DFT results

Calculations on GaMn2CrN (space group P4/mmm, No. 123) (-3% biaxial strain in the (001) plane, other dimensions held) with LDA (remark: doubtful) yield a strain energy per atom of 42.24 meV atom⁻¹.